rubidium zinc phosphide RbZnP (#187)
functional: DFT-HSE06
stiffness matrix element C33: 56.28 GPa
stiffness matrix element C44: 14.71 GPa
Poisson's ratio (Voigt–Reuss–Hill average): 0.221
polycrystalline longitudinal sound velocity: 4.360 km/s
transverse acoustic velocity vT in polycrystalline form: 2.611 km/s
Debye temperature from elastic constants: 288.1 K

platinum lead germanide Pt₅PbGe (#123)
functional: HSEsol
stiffness matrix element C33: 302.6 GPa
stiffness matrix element C44: 72.14 GPa
Poisson's ratio (Voigt–Reuss–Hill average): 0.350
polycrystalline longitudinal sound velocity: 4.161 km/s
transverse acoustic velocity vT in polycrystalline form: 1.999 km/s
Debye temperature from elastic constants: 263.9 K

intermetallic MnRh₂Al₄ (#123)
functional: DFT-PBEsol
stiffness matrix element C33: 231.4 GPa
stiffness matrix element C44: 74.49 GPa
highest Gamma-point phonon wavenumber of the calculated cell: 373.1 1/cm
largest atomic spin magnetic moment: 1.639 μB
Poisson's ratio (Voigt–Reuss–Hill average): 0.307
polycrystalline longitudinal sound velocity: 6.431 km/s

CdGeS₂ (#123), on the lattice of MgGeS2
functional: DFT-r2SCAN
stiffness matrix element C33: 220.9 GPa
stiffness matrix element C44: 32.53 GPa
Poisson's ratio (Voigt–Reuss–Hill average): 0.297
polycrystalline longitudinal sound velocity: 5.488 km/s
transverse acoustic velocity vT in polycrystalline form: 2.949 km/s
Debye temperature from elastic constants: 370.2 K